{"formula": "NiCu(100) surface", "sg": "C2/m, #12", "case": "16.2 Å slab", "xc": "vdW-DF-C09", "DOS within ~0.2 eV of EF [states/eV per atom]": 1.119, "electron spin polarization in an energy window around EF [%]": -46.03, "largest local magnetic moment (spin contribution) [μ_B]": 0.350}
{"formula": "CoNi6", "sg": "C2/m", "case": "(100) surface, 9.9 Å film", "xc": "MEAM (force field)", "specific surface energy [J/m²]": 1.9}
{"formula": "InGa₅S₆", "case": "sheet", "xc": "SCAN", "remark": "doubtful", "EA [eV]": 3.8}
{"formula": "ordered Cd₀.₅Hg₀.₅Te(112̄0) surface", "sg": "P3m1, #156", "case": "6.9 Å slab", "xc": "PET-OMat-S (machine-learned potential)", "specific surface energy [J/m²]": 0.1}
{"formula": "zinc-blende GaAs", "sg": "F-43m", "case": "(110) surface, 10.2 Å film", "xc": "PET-MAD-S 1.6 (machine-learned potential)", "specific surface energy [J/m²]": 0.7, "lab value": "surface energy = 0.76 J/m² ((110) face, fracture surface energy)"}
{"formula": "Ge3As4", "sg": "P31c", "case": "neutral As vacancy (site 3 of 4), 28-atom cell, Ge-rich", "xc": "MACE-MPA-0 (machine-learned potential)", "E_f [eV]": 0.7}
{"formula": "TiGaSb(100) surface", "sg": "Fdd2, #43", "case": "6.6 Å slab", "xc": "rev-vdW-DF2", "DOS within ~0.2 eV of EF [states/eV per atom]": 0.897}
{"formula": "CrCo2", "sg": "I4/mmm", "case": "(100) surface, 9.8 Å film", "xc": "GGA-PBEsol", "remark": "doubtful", "specific surface energy [J/m²]": 3.4}
{"formula": "Zr₄Co₇Ge₆", "sg": "Im3̄m, #229", "case": "Hf substitutional on Zr (Hf_Zr), 1 of 8 replaced", "xc": "rev-vdW-DF2", "DOS within ~0.4 eV of EF [states/eV per atom]": 0.543}
{"formula": "Al₂Ga₄P₃As₃", "sg": "P1, #1", "xc": "PET-OMat-S (machine-learned potential)", "bulk modulus [GPa]": 69}
{"formula": "alpha-quartz GeO2", "sg": "P3221", "case": "Al substituting for Ge, 11.1% Al", "xc": "LDA", "net μ_spin per cell [μ_B]": 1, "largest local magnetic moment (spin contribution) [μ_B]": 0.231}
{"formula": "Cd3HgSe4", "sg": "Pc", "xc": "GGA-PBEsol", "ΔEf [eV atom⁻¹]": -0.5}